Simulation summary

r²SCAN predicts that Sr3ZrHf2O9 (P4/mmm) (-0.75% biaxial strain in the (110) plane) has a mean atomic volume of 13.9 Å3/atom.